Computed values

When rhombohedral BiAlO3 is calculated with DFT-HSE06, the theoretical band gap is 4.08 eV.

When hexagonal Y2TcOs3 (P6_3/mmc) is calculated with DFT-r2SCAN, the net spin moment is 0.00 μB/atom.

When orthorhombic Ca3Co7Ni2B6 (Cmmm) is calculated with DFT-r2SCAN, the net spin moment is 0.05 μB/atom.

We ran r2SCAN+U on tetragonal Cs7Mn2F11 (I4/mmm) and found that its net spin moment is 0.00 μB/atom.

When monoclinic RhGeS (P2_1/c) is calculated with DFT-r2SCAN, the bulk modulus B is 144 GPa.

We ran DFT-r2SCAN on Sr3La2Sn3 (P63/mcm) and found that its volumetric mass density is 4.99 g/cm³, its energy relative to competing phases is 47 meV per atom, its atomisation energy per atom is 3.66 eV per atom and its density of states at the Fermi level is 0.14 per eV per atom.

We ran DFT-r2SCAN on orthorhombic UVN2 (Pnma) and found that its volumetric mass density is 11.42 g/cm³, its energy relative to competing phases is -30 meV per atom, its atomisation energy per atom is 6.41 eV per atom and its density of states at the Fermi level is 0.64 per eV per atom.

When monoclinic TiVBr2Cl2 (P2/m) is calculated with r2SCAN+U+rVV10, the volumetric mass density is 3.72 g/cm³.

When cubic LuRhPdBi (F-43m) is calculated with DFT-r2SCAN, the average volume per atom is 19.1 Å³ per atom.

We ran r2SCAN+U+rVV10 on AgMnSbBr6 (P312) (remark: the magnetic order is undecided) and found that its max. atomic moment is 4.57 Bohr magnetons, its μ_0M is 0.00 T and its energy change from FM to the most stable non-FM ordering is 0.0 meV per magnetic atom.

We ran r2SCAN+rVV10 on monoclinic Li5Fe2N4 (C2) and found that its volumetric mass density is 3.28 g/cm³, its energy relative to competing phases is 87 meV per atom, its atomisation energy per atom is 3.83 eV per atom and its density of states at the Fermi level is 0.22 per eV per atom.

When orthorhombic V5SnC3H (Pmn2_1) is calculated with DFT-PBE, the formation energy is -0.41 eV per atom.

We ran DFT-HSE06 on Cs2Ni2As2O3(AsO4)2 (P1) and found that its formation energy is -1.48 eV per atom.

When triclinic Ag2PdCl5 (P-1) (gap: HSE06, wavelength: 589, thickness: 500) is calculated with DFT-r2SCAN, the theoretical E_P at the smallest direct gap is 2.24 eV.

When orthorhombic KO3 (Cmcm) is calculated with DFT-r2SCAN, the minimum optical phonon frequency at q = 0 is 72 cm-1 and the maximum zone-center phonon frequency without the nonanalytic correction is 1080 cm-1.

We ran DFT-r2SCAN on Na2O2 (P63/mmc) and found that its net spin moment is 0.00 μB/atom.

When tetragonal KCoS2 (I-4m2) is calculated with DFT-r2SCAN, the formation energy is -0.76 eV per atom.

When YSiI (P-3m1) is calculated with r2SCAN+rVV10, the volumetric mass density is 4.92 g/cm³, the energy relative to competing phases is -14 meV per atom, the atomisation energy per atom is 4.71 eV per atom and the density of states at the Fermi level is 0.26 per eV per atom.

When rhombohedral KSc(CO3)2 (R-3) is calculated with HSE06, of the electrons alone, at long wavelengths, the index of refraction is 1.609 and the double refraction is 0.227.

We ran DFT-PBE on tetragonal RhPdPt2 (P4/mmm) and found that its volumetric mass density is 16.45 g/cm³, its energy relative to competing phases is 30 meV per atom, its atomisation energy per atom is 5.12 eV per atom and its density of states at the Fermi level is 1.99 per eV per atom.

When rhombohedral LaBiO3 (R3c) is calculated with DFT-HSE06, the theoretical band gap is 4.48 eV.

When Ti2NbBi (P4/mmm) is calculated with DFT-r2SCAN, the net spin moment is 0.00 μB/atom.

When rhombohedral Cs4AgBiSe (R3m) is calculated with DFT-r2SCAN, the volumetric mass density is 4.33 g/cm³, the energy relative to competing phases is 76 meV per atom and the atomisation energy per atom is 2.21 eV per atom.

When trigonal Na2BeF4 (P-3m1) is calculated with DFT-r2SCAN, the net spin moment is 0.00 μB/atom.

We ran DFT-r2SCAN on tetragonal BaSrSn (P4/nmm) and found that its volumetric mass density is 4.45 g/cm³, its energy relative to competing phases is 47 meV per atom and its atomisation energy per atom is 3.11 eV per atom.

We ran DFT-PBE on triclinic SrGeB2O6 (P1) and found that its net spin moment is 0.00 μB/atom.

We ran DFT-r2SCAN on orthorhombic Zr5ZnGa2 (Cmcm) and found that its max. atomic moment is 0.23 Bohr magnetons, its μ_0M is 0.11 T, its Fermi-level spin polarization magnitude is 4 % and its energy change from FM to the most stable non-FM ordering is 0.0 meV per magnetic atom.

As measured, ZrS2 (P-3m1) has a formation enthalpy of -569 kJ/mol (trigonal). We ran DFT-r2SCAN on 1T-ZrS2 (P-3m1) and found that its formation energy is -1.79 eV per atom.

We ran an optimally tuned hybrid with spin-orbit coupling on Ca4LaSbTe4 (I4/m) and found that its theoretical band gap is 1.33 eV.

When monoclinic AgSnF8 (C2/m) is calculated with DFT-r2SCAN, the volumetric mass density is 4.59 g/cm³, the energy relative to competing phases is 53 meV per atom and the atomisation energy per atom is 3.04 eV per atom.

Measurements on CuInSe2 (I-42d) find a formation enthalpy of -200 kJ/mol. We ran DFT-r2SCAN on CuInSe2 (P41212) and found that its formation energy is -0.50 eV per atom.

When orthorhombic CuGe2N3 (Imm2) is calculated with DFT-r2SCAN, the average volume per atom is 11.1 Å³ per atom.